First-principles data

r2SCAN predicts that a Zn atom (bonded to 5 O; 2.76 Å from the defect) at interstitial H (charge -1; as a hydroxyl; nearest metals In at 2.5 Å, Zn at 2.6 Å, In at 2.7 Å, In at 2.7 Å and Zn at 2.8 Å) in amorphous mixed oxide of indium, gallium and zinc in the atomic proportions 1:2:1 (remark: not checked against measurements; a learned potential made the glass; it may ionize in a larger cell; metals trap two of the electrons, and in HSE06 such forms are almost never as stable as charge +1; includes a lasting rearrangement of the glass; without the cell's charged background, about 0.2 eV higher per unit of positive charge; with the core hole its sign may differ) has an initial-state Zn 1s binding-energy shift (relative to its element's mean in the defect-free film) of -0.24 eV and an initial-state Zn 1s binding-energy shift (relative to the same atom without the defect) of 0.48 eV.